* alpha-quartz SiO2 [P3221, No. 154], sulfur substitutional on oxygen paired with a zirconium substitutional on silicon, charge +2, atom: S with 1 O at 1.78 Å, 1 Si at 2.15 Å and 1 Zr at 3.02 Å, part of the defect: r2SCAN ground-state Bader charge of S -0.13 e
* CoSi [P213, No. 198], freestanding 0.76 nm thick membrane with (111) surface orientation, made, 12 atomic layers, inequivalent faces, top face Co-terminated and cut 0.71 Å above the next Si layer, with an ordered Cl overlayer of 3 atoms/nm² on the top face: r2SCAN (remark: this method missed its lab check on elements' work functions; magnetic here, unlike the bulk, perhaps spuriously) electron work function W, mean of the top and bottom sides 5.06 eV
* 4H-SiC [P63mc], C on Si's site next to P on Si's site, on the quasi-cubic site of Si and the quasi-cubic site of Si, net spin 0 μB at charge +1 and 1 μB at charge 0: HISS (remark: one charge is never the lowest (negative U); this method missed its lab check) ε(+/0) − Ev 3.25 eV, Ec − ε(+/0) 0.43 eV
* zircon-type HfSiO4, vanadium substitutional on hafnium, spin-polarized, total moment 2 μB at charge state -1 and 3 μB at charge state -2: r2SCAN (remark: this method missed its lab check) ε(-/2-) − Ev 4.45 eV, Ec − ε(-/2-) 1.55 eV
* decomposition of AlH(CH3)2* to AlH(CH3)* + CH3* on PF3-covered Al/Rh-terminated RhAl(110) at 3.0 PF3/nm², slab cell with a surface area of 1.01 nm²: rev-vdW-DF2 (remark: this method missed its lab check on clean surfaces' barriers; the layer rearranges into a higher form than its reference, and a lower one may exist) barrier height from the adsorbed reactant to the transition state 0.27 eV, transition-state energy relative to the gas-phase reactant -1.91 eV
* pristine (001) facet of C54-type TiSi2, surface Ti atom (bonded to 7 Si, and to O and C of the adsorbate; level with the adsorbate-free surface's top heavy atom; one of 2 alike) beside intact adsorbed dicobalt hexacarbonyl tert-butylacetylene, surface coverage 0.64 nm⁻²: RPBE ΔSCF on r²SCAN+rVV10 geometries (remark: its lab check passed, but had no case like this; the thin slab distorts; the surface is metastable, as it has a lower form; partly dissociated, with a bond stretched by over 18%) Ti 2p3/2 BE shift from the substrate signal 0.62 eV
* isolated system of two neutral lutetium atoms, energy: CM frame, scattering: classical, potential: repulsive part, state: lowest found: scalar-relativistic PBE0 (remark: not checked against measurements) momentum-transport cross section for collisions at 100 eV 5.08 Å², momentum-transport cross section for collisions at 300 eV 3.37 Å², momentum-transport cross section for collisions at 1000 eV 2.05 Å², momentum-transport cross section for collisions at 3000 eV 1.22 Å²
* extra Rh atom in OSG (SiCOH) with a CH3:Si ratio of 1:3, total cell charge +1, mean over cells of the lowest-energy site: r2SCAN (remark: the glass is a bond-switching model) Bader partial charge of rhodium 0.72 e, total magnetization 2 μB
* diamond cubic Si [Fd-3m, No. 227], substitutional zinc impurity paired with the nickel interstitial, charge -1, spin 1/2, about Cs symmetry, nucleus: Si with 1 Ni at 2.32 Å, 3 Si at 2.33 to 2.36 Å and 1 Zn at 2.52 Å, 2.32 Å from the atom with the most spin, mean of 2 alike: HSE06 (remark: the isotropic part lacks core polarization) ²⁹Si A-tensor principal component of least magnitude -13.5 MHz, intermediate-magnitude principal value of the ²⁹Si hyperfine tensor -17.0 MHz, largest-magnitude principal component of A(²⁹Si) -62.1 MHz
* aqueous cleavage of the B-O bond of BF2-OSi(OH)3 (a cluster model of borosilicate glass) by HF with HCl, 3 extra explicit H2O, [preassociated etchant] = 1 M, associative mechanism: LC-ωPBE-D3(BJ)/SMD//B3LYP-D4 (remark: this method missed its lab check) Gibbs free energy of the reactant complex relative to the separated reactants at 25 °C 20.1 kJ/mol, ΔG of the first intermediate (adduct) vs. separated reactants at 25 °C -29.3 kJ/mol, free energy of intermediate 2 (an adduct) with respect to the isolated reactants at 25 °C -22.7 kJ/mol, Gibbs free energy change from the separated reactants to the product complex at 25 °C -27.2 kJ/mol
* a free-standing (-111) film of 6 cation layers cut from monoclinic (P21/c) ZrO2, with 2 H2O taken up on each face, doped with 1 Ge for Zr per 44 Å² cell, dopants in the second cation layer: r²SCAN+rVV10 (remark: not checked against measurements) mean Ge ECoN 5.7, mean germanium bond length ⟨d⟩ 1.923 Å, average net Bader charge per Ge atom 2.51 e, change in bond vectors far from the dopant atoms (mean) 0.02 Å
* bare Re(0001) surface, ordered monolayer of the amine C6H7N (R-NH2 → RNH2*, R = phenyl), molecular coverage 4.36 nm⁻², 2 per periodic cell: r²SCAN+rVV10 on rev-vdW-DF2 geometries (remark: this kind of calculation missed its lab check; such changes were mostly too negative; not every molecule is bonded to the surface) Φ_coated − Φ_uncoated -1.88 eV
* one Pb atom on free-standing monolayer 1T-HfSe2 with two Se vacancies, one in each face and as close as they can be: rev-vdW-DF2 on r²SCAN+rVV10 geometries (remark: the same calculation in r2SCAN+rVV10 missed its lab check; the empty opening is metastable) binding energy at the most stable site, relative to the free atom (positive = bound) 2.92 eV, ΔE at the most stable site, relative to an adatom on the defect-free sheet -0.74 eV
* InGaZnO4 (amorphous, low density, 4.75 g/cm³), O atom (neighbours Ga at 1.96 Å (which has 4 O), In at 2.19 Å (5 O), In at 2.21 Å (5 O), In at 2.25 Å (5 O); 2.71 Å from the defect) at an O vacancy (charge +2; the missing O was bonded to 2 In, 1 Ga and 1 Zn; nearest metals Ga at 2.1 Å, In at 2.2 Å, In at 2.7 Å, Zn at 2.9 Å and Ga at 3.1 Å), 1 eV broadening applied, energy calibrant: measured ZnO peak: r²SCAN with a full core hole (remark: not checked against measurements; a learned potential made the glass; includes a lasting rearrangement of the glass) O K-edge XANES peak height (absolute cross section, peak 1 of 3) 1.48 Mb, cross section at the 2nd of 3 maxima in the O K-edge NEXAFS 0.80 Mb, σ_peak (O K-edge XAS, peak 3 of 3) 0.53 Mb
* HfS2 (P-3m1) with 2.08% of the S sites occupied by Br (6.2×10²⁰ cm⁻³), neutral dopants periodically arranged in the layered bulk, cell fixed to the undoped r2SCAN+rVV10 one, spin-orbit interaction omitted: HSE06 on r²SCAN+rVV10 geometries (remark: not checked against measurements) electron–dopant scattering potential (rms matrix element × cell volume) for states 1.00 Å⁻¹ apart and 0.00 eV from the band edge 45 eV Å³
* monoclinic HfO2 [P21/c, No. 14], nitrogen substitutional on oxygen paired with a vacant oxygen site, O sites: CN = 3 to Hf, d_avg = 2.08 Å, and CN = 3 to Hf, d_avg = 2.08 Å, M = 0 μB (q = +3), 1 μB (q = +2), metastable at q = +2: DD-r²SCAN (remark: one charge is never the lowest (negative U); the host also self-traps holes; such barriers missed their lab check, and real ones can be far lower) classical hole trapping barrier from configuration-coordinate potential energy curves, defect charge +2 before capture 1.94 eV, hole capture barrier from Marcus theory (initial charge state +2) 1.65 eV
* amorphous In-Ga-Zn-O (In:Ga:Zn = 3:1:1), In atom (bonded to 6 O at 2.12 to 2.25 Å) (the higher in coupling of 2 such), pristine, quenched model 7: HSE06 on r²SCAN geometries (remark: such values missed their lab check, which had only other elements; a learned potential made the glass) indium-115 quadrupolar coupling C_Q 123 MHz
* amorphous In-Ga-Zn-O (In:Ga:Zn = 10:1:1), O atom (bonded to 3 In and 1 Zn at 2.02 to 2.30 Å), pristine, quenched model 6: HSE06 on r²SCAN geometries (remark: such values missed their lab check; a learned potential made the glass) ¹⁷O QCC (C_Q) 2.96 MHz
* bare Rh(111) surface, ordered monolayer of the sulfonic acid C8H18O3S (R-SO3H → RSO3* + ½ H2, R = octyl): BEEF-vdW on rev-vdW-DF2 geometries (remark: not checked against measurements; a small difference, which magnifies errors) reaction energy per additional molecule as coverage goes from 3.22 to 4.02 nm⁻² (negative if favourable) -1.1 eV, reaction energy per additional molecule as coverage goes from 4.02 to 4.60 nm⁻² (negative if favourable) -0.9 eV
* C [Fd-3m], Ti on C's site, charge +1, spin 1/2, about C1 symmetry, nucleus: C with 4 C at 1.53 to 1.55 Å, 3.63 Å from the atom with the most spin: r²SCAN on HSE06 geometries (remark: in a test radical the isotropic part was over 25% off the all-electron value) A_iso(¹³C) 4.55 MHz, axial component b of the carbon-13 hyperfine tensor (A∥ = a + 2b) 1.97 MHz
* one adsorbed Zn atom on the bare (110) surface of InAs: rev-vdW-DF2 (remark: the same calculation in r2SCAN+rVV10 missed its lab check on metal adatoms) adatom binding energy relative to the free atom (negative = bound) -0.659 eV
* amorphous indium gallium oxide with an atomic In:Ga ratio of 1:5, O atom (of a hydroxyl; neighbours Ga at 1.96 Å (which has 5 O), In at 2.13 Å (6 O); H at 0.989 Å; 0.99 Å from the defect) at interstitial H (charge +1; as a hydroxyl; nearest metals Ga at 2.5 Å, Ga at 2.6 Å, In at 2.7 Å, Ga at 3.2 Å and Ga at 3.4 Å), 1 eV broadening applied, energy calibrant: measured ZnO peak: r²SCAN with a full core hole (remark: not checked against measurements; a learned potential made the glass; includes a lasting rearrangement of the glass) O K-edge XANES peak height (absolute cross section, peak 1 of 2) 0.87 Mb, cross section at the 2nd of 2 maxima in the O K-edge NEXAFS 1.17 Mb
* amorphous Ga-Zn oxide (Ga:Zn = 1:2), O atom (neighbours Ga at 1.84 Å (which has 4 O), Zn at 1.88 Å (4 O), Zn at 1.90 Å (4 O)), defect-free, quenched sample 5, 1 eV broadening, energy scale calibrated to ZnO's measured peak: LAK with a full core hole on r²SCAN geometries (remark: such values missed their lab check; a learned potential made the glass) oxygen K-edge photoabsorption onset (defined by σ reaching 0.25 Mb) 532.10 eV, centroid energy of the O K-edge absorption spectrum between 528 and 548 eV 538.49 eV, photon energy of the 1st of 4 absorption maxima at the oxygen K edge 534.2 eV, energy position of oxygen K-edge XANES peak 2 of 4 536.9 eV, energy of the 3rd of 4 peaks in the O K-edge XAS spectrum 539.7 eV, 4th peak energy in O K-XANES (of 4 peaks) 546.0 eV
* wurtzite-structure ZnS with 8.33% of its cation sites occupied by Ca, unstressed single-domain crystal, disorder represented by a single Zn44Ca4S48 quasirandom cell: r²SCAN+rVV10 (remark: not checked against measurements) stress-form piezoelectric constant (e33) 0.60 C/m2, stress-form piezoelectric constant (e31) -0.22 C/m2, stress-form piezoelectric constant (e15) -0.14 C/m2, e31,f -0.49 C/m2
* short-circuited WN(0001)/Ga0.67Sc0.33N(0001)/WN(0001) capacitor with a wurtzite film and W-terminated electrodes, 8 cation planes thick, ordered alloy with zigzag chains of the rarer cation, NiAs-type WN strained to fit the film, single domain, planes counted from the interface that the polarization points away from: r²SCAN+rVV10 (remark: not checked against measurements; an interface reacted) local cation–anion polar displacement normal to the interface at cation plane 1 1.22 Å, local cation–anion polar displacement normal to the interface at cation plane 2 0.59 Å, local cation–anion polar displacement normal to the interface at cation plane 3 0.58 Å, local cation–anion polar displacement normal to the interface at cation plane 4 0.58 Å, local cation–anion polar displacement normal to the interface at cation plane 5 0.59 Å, local cation–anion polar displacement normal to the interface at cation plane 6 0.61 Å
* a-In2O3, In atom (bonded to 6 O at 2.09 to 2.37 Å) (the lower in coupling of 2 such), pristine, quenched model 7: HSE06 on r²SCAN geometries (remark: such values missed their lab check, which had only other elements; a learned potential made the glass) indium-115 quadrupolar coupling C_Q -252 MHz
* Ti5Si3 [P63/mcm, No. 193], boron diffusing interstitially, along the slowest direction, in the (001) plane: r²SCAN + harmonic transition-state theory (remark: not checked against measurements) log10 of the diffusion coefficient in m²/s at 100 °C -49.2, log10 of the diffusion coefficient in m²/s at 400 °C -29.4, log10 of the diffusion coefficient in m²/s at 800 °C -20.3, effective activation energy of diffusivity, −kB d(ln D)/d(1/T), at 400 °C 3.28 eV, log₁₀ of the diffusivity prefactor in m²/s at 400 °C -4.8
* layered hexagonal AlN co-doped with 12.5 cat% In and 12.5 cat% Gd, held flat, fully relaxed, single Al36In6Gd6N48 SQS: PBEsol (remark: not checked against measurements) relative energy with respect to the wurtzite phase 233.4 meV per formula unit
* W-doped MgZnO2 (Pmc2₁) with 3.12% of the Mg sites replaced by W (6.6×10²⁰ cm⁻³), ordered-alloy crystal, periodically repeated neutral dopant, fixed undoped r2SCAN cell, mirror-only (m) site, no spin–orbit coupling: LAK on r²SCAN geometries (remark: the same calculation in HSE06 missed its lab check; another form is close in energy, and other methods may prefer it) Fermi energy referenced to the VBM 3.588 eV, blue shift of the absorption edge 0.742 eV, m*_opt (electrons) 0.475 mₑ, ħω_p 1.39 eV
* Si3N4/GaN structure with polar interfaces, N atom (bonded to 2 Si at 1.73 to 1.74 Å and 1 Ga at 1.88 Å; 0.0 Å from the defect's centre; 1.1 Å into the amorphous Si3N4 from the interface at the Ga face (0001) of GaN) at an N dangling bond (backed by two Si and one Ga) (charge -1; 1.1 Å into the amorphous Si3N4 from the interface at the Ga face (0001) of GaN) in a stack: r²SCAN ΔSCF on HSE06 geometries (remark: atoms' shifts narrowly missed their lab check; one small model of the interface) ΔBE (N 1s, same atom, with defect minus without) -2.29 eV
* gaseous ZrHF3, name: trifluorohydridozirconium: G0W0@ωB97X-D3(BJ)//ωB97X-D3(BJ) (remark: not checked against measurements) binding energy of occupied level 7, counted from the highest, with levels of like energy grouped 39.5 eV
* the gas-phase protolysis Si(CH3)3(N(CH3)2) + PH3 → CH3Si(CH3)2PH2 + HN(CH3)2: transition-state theory with Eckart tunneling on ωB97M-V//ωB97X-D3(BJ) (remark: this method missed its lab check on rates) base-10 logarithm of the high-pressure-limit probability of reaction per collision at 100 °C -25.5, base-10 logarithm of the high-pressure-limit probability of reaction per collision at 200 °C -21.1, base-10 logarithm of the high-pressure-limit probability of reaction per collision at 300 °C -18.3, base-10 logarithm of the high-pressure-limit probability of reaction per collision at 400 °C -16.2